Computed values

Within DFT-PBEsol, YLuAl2O6 [P-3m1] is found to have an electron band mass of 0.38 mₑ.
Within optB88-vdW, hexagonal ZrSiC$_2$ [P6$_3$mc] (-2.25% [0001] uniaxial strain, lateral dimensions fixed) is found to have an electron band mass of 0.50 mₑ.